1. Ba3ScBi2O9 in P-3m1, Sb incorporated on the Bi sublattice, 1 out of 4: hybrid DFT (HSE06) electronic density of states near the Fermi level (within about 0.4 eV) 0.081 states/eV per atom
2. TaNb2MoCo12 in I4mm, neutral Mo on the Co site (site 3 of 4), simulation box of 32 atoms: DFT (r2SCAN) electronic density of states near the Fermi level (within about 0.4 eV) 0.822 states/eV per atom
3. Sr2Pd4AuGa3 in P-4m2, Zn incorporated on the Ga sublattice (5-fold site), Zn doping level: 6.67%: DFT (r2SCAN) electronic density of states near the Fermi level (within about 0.4 eV) 0.417 states/eV per atom
4. SrLa2Rh9 in R-3m: r2SCAN+D3(BJ)-ATM+SOC electronic density of states near the Fermi level (within about 0.4 eV) 0.963 states/eV per atom
5. AlB2-type vanadium diboride in P6/mmm, Cl incorporated on the B sublattice, 1 out of 16: DFT (r2SCAN) electronic density of states near the Fermi level (within about 0.4 eV) 0.431 states/eV per atom
6. Ag2HgGeS2Te2 in Fmm2: v2-sregTM electronic density of states near the Fermi level (within about 0.4 eV) 0.106 states/eV per atom
7. Hf2Mn3Ga in R-3m, neutral Mn on the Ga site, simulation box of 24 atoms: hybrid DFT (HSE06) electronic density of states near the Fermi level (within about 0.4 eV) 0.534 states/eV per atom, spin polarisation of the electronic states near the Fermi level -23.40 %, largest single-site spin moment (m_max) 3.394 Bohr magnetons
8. Au14ZnIn in P4/mmm, Ag incorporated on the Au sublattice (site 2 of 5), 1 out of 28: r2SCAN+SOC electronic density of states near the Fermi level (within about 0.4 eV) 0.314 states/eV per atom
9. dimanganese boride in I4/mcm, Mo incorporated on the Mn sublattice, 1 out of 16: DFT-PBEsol electronic density of states near the Fermi level (within about 0.4 eV) 0.951 states/eV per atom, spin polarisation of the electronic states near the Fermi level -0.25 %, net magnetic moment of the simulation cell (spin only) 0.311 Bohr magnetons
10. δ′-niobium(III) nitride in P63/mmc: BEEF-vdW electronic density of states near the Fermi level (within about 0.4 eV) 0.216 states/eV per atom
11. ordered MoGe0.5Si1.5 in P4mm, Al incorporated on the Ge sublattice, 1 out of 4: TPSS electronic density of states near the Fermi level (within about 0.4 eV) 0.224 states/eV per atom
12. neptunium monosulfide in Fm-3m, neutral S self-interstitial, simulation box of 32 atoms: PBEsol+D3(BJ)-ATM electronic density of states near the Fermi level (within about 0.4 eV) 2.758 states/eV per atom, spin polarisation of the electronic states near the Fermi level 79.27 %, net magnetic moment of the simulation cell (spin only) 63.01 Bohr magnetons, largest single-site spin moment (m_max) 3.304 Bohr magnetons
13. AlB2-type ScB2 in P6/mmm, W substituting for Sc, 1 in 8: hybrid DFT (HSE06) electronic density of states near the Fermi level (within about 0.4 eV) 0.173 states/eV per atom
14. TiNi2Cu in P4/mmm: hybrid DFT (HSE06) electronic density of states near the Fermi level (within about 0.4 eV) 0.295 states/eV per atom
15. Rh2AgSe4 in I41/amd, I incorporated on the Se sublattice, 1 out of 16: TM electronic density of states near the Fermi level (within about 0.4 eV) 0.467 states/eV per atom
16. La2NiCuSi4 in C2, As incorporated on the Si sublattice (site 4 of 4), 1 out of 16: DFT (r2SCAN) electronic density of states near the Fermi level (within about 0.4 eV) 0.293 states/eV per atom
17. Rh7Pt in Fm-3m, Cu incorporated on the Pt sublattice, 1 out of 4: DFT-PBEsol electronic density of states near the Fermi level (within about 0.4 eV) 1.386 states/eV per atom
18. LaPd7 in Fm-3m, Ce substituting for La, 1 in 4: DFT (LDA) electronic density of states near the Fermi level (within about 0.4 eV) 1.106 states/eV per atom
19. Ba2IrGa in R3m: r2SCAN+SOC electronic density of states near the Fermi level (within about 0.4 eV) 0.885 states/eV per atom
20. A15 Mo3Ir, Sn incorporated on the Ir sublattice, 1 out of 8: SCAN+rVV10 electronic density of states near the Fermi level (within about 0.4 eV) 0.938 states/eV per atom
21. CaAuZn2Ge in I4mm: HISS electronic density of states near the Fermi level (within about 0.4 eV) 0.259 states/eV per atom
22. anti-Th3P4-type Yb4As3, Lu incorporated on the Yb sublattice, 1 out of 16: hybrid DFT (HSE06) electronic density of states near the Fermi level (within about 0.4 eV) 0.447 states/eV per atom
23. Mg2ScCu in P4mm, Zn incorporated on the Mg sublattice (4-fold site), Zn doping level: 5%: hybrid DFT (HSE06) electronic density of states near the Fermi level (within about 0.4 eV) 0.432 states/eV per atom
24. AgCuAl6 in Fm-3m, neutral Al on the Cu site, simulation box of 32 atoms: MS-PBEl electronic density of states near the Fermi level (within about 0.4 eV) 0.392 states/eV per atom